crystal & symmetry & system & theory & remark & classical barrier for electron capture at charge state +1 (configuration-coordinate diagram) [eV] & Marcus-theory energy barrier to electron capture, initial charge +1 [eV] \\
\hline
bixbyite In2O3 & Ia-3 & Ag on In's site, on the In site with 6 O neighbours at a mean 2.19 Å, net spin 1 μB at charge +1 and 0 μB at charge 0, in a metastable form at charge +1 & DFT-r2SCAN & such barriers missed their lab check, and real ones can be far lower & 0.11 & 0.18 \\